DFT results

CeMo3(BO3)4 (space group R32) by r2SCAN+U => net magnetization 0.00 Bohr magnetons per atom